Computed values

- BaSr2Zr2PbO9 in No. 156: r2SCAN meta-GGA E_f -3.05 eV atom⁻¹
- Ca3STe2 in No. 194: DFT (PBEsol) E_f -1.76 eV atom⁻¹
- ordered Mg3Si0.5Ge1.5 in No. 38: r2SCAN meta-GGA E_f -0.13 eV atom⁻¹
- Sb6S4Te5 in No. 8, freestanding sheet, 1-layer slab: r2SCAN+rVV10+SOC (remark: doubtful: it includes the strain energy of another functional's geometry) E_f -0.12 eV atom⁻¹
- Hf3Ti2S4Se6 in Cm: r2SCAN+D3(BJ) E_f -1.56 eV atom⁻¹
- BaMg3 in Fm-3m: vdW-DF-cx (remark: doubtful: it includes the strain energy of another functional's geometry) E_f -0.08 eV atom⁻¹
- Al2Se5 in No. 12: PET-OMAD-S+D3(BJ) (machine-learned potential) E_f -0.53 eV atom⁻¹
- orthorhombic LuGaO3: MACE-MPA-0 (machine-learned potential) E_f -2.91 eV atom⁻¹
- Y3AuAl3Si2 in No. 189: DFT-LDA (remark: doubtful: it includes the strain energy of another functional's geometry) E_f -0.77 eV atom⁻¹
- HfTi2VSe8 in P2/m, sheet, 1 layer: HSE06+D3(BJ) (remark: doubtful: it includes the strain energy of another functional's geometry) E_f -1.05 eV atom⁻¹
- ordered Hf0.75Ti0.25Au in No. 42: HSE06 hybrid DFT E_f -0.49 eV atom⁻¹
- Co4CuPt3Ni6 in P1: DFT (PBEsol) E_f -0.03 eV atom⁻¹
- InGa2AlSe6 in C2/c: r2SCAN meta-GGA E_f -0.70 eV atom⁻¹
- Hf2NiCu3Al2 in No. 156: MACE-MPA-0 (machine-learned potential) E_f -0.41 eV atom⁻¹
- NiC2N2Se2 in No. 12: rev-vdW-DF2 E_f 0.31 eV atom⁻¹
- LuPd2Si in No. 62: DFT (PBEsol) E_f -1.02 eV atom⁻¹
- Mg2B in No. 12: r2SCAN meta-GGA E_f -0.07 eV atom⁻¹
- Ag8As in No. 139: DFT-LDA (remark: doubtful: it includes the strain energy of another functional's geometry) E_f 0.06 eV atom⁻¹
- Ni6Zn2Ge in P-62m: vdW-DF2 (remark: doubtful: it includes the strain energy of another functional's geometry) E_f 0.02 eV atom⁻¹
- PbCd3S4 in No. 8: N12 E_f -0.45 eV atom⁻¹
- Zr5Se3S in Cm: DFT (PBEsol) E_f -1.27 eV atom⁻¹
- Os2B3 in No. 194: DFT (PBEsol) E_f -0.27 eV atom⁻¹
- Nb2WRh3Al6 in No. 65: DFT-LDA (remark: doubtful: it includes the strain energy of another functional's geometry) E_f -0.61 eV atom⁻¹
- In4Se3S in P2/m: PET-OMAD-S+D3(BJ) (machine-learned potential) E_f -0.46 eV atom⁻¹